[r2SCAN+U] Mg15Ni14O32 (R32): modulus of rigidity = 105 GPa, E = 261 GPa
[PBEsol] CaYOs4 (P6_3mc): modulus of rigidity = 51 GPa, E = 142 GPa
[r²SCAN] half-Heusler ZrCoBi: modulus of rigidity = 70 GPa, E = 178 GPa
[PBEsol] Sc6C2O2N (C2/m): modulus of rigidity = 117 GPa, E = 280 GPa
[r²SCAN] NbMn2P12 (C2/c): modulus of rigidity = 117 GPa, E = 275 GPa
[r2SCAN+U] Ba3CdCo2O6 (Pnma): modulus of rigidity = 32 GPa, E = 87 GPa
[r²SCAN] MgTiN2 (I-42d): modulus of rigidity = 65 GPa, E = 170 GPa
[r2SCAN+rVV10] HgB2S2 (P-3m1): modulus of rigidity = 28 GPa, E = 71 GPa